First-principles data

HSE06, with the vacuum from r2SCAN+rVV10 run on BiICl2 [C2/m], (001) surface plane, against: InP finished: ionization potential from the HSE06 hybrid functional = 7.36 eV, HSE06 electron affinity = 4.09 eV
HSE06, with the vacuum from r2SCAN+rVV10 run on CsLiWO4 [F-43m], (110) surface plane, against: GaAs finished: ionization potential from the HSE06 hybrid functional = 8.31 eV, HSE06 electron affinity = 2.38 eV